Computed values

Within mBJ, YLuAl2O6 in P-3m1 is found to have a conduction-band effective mass of 0.47 m₀.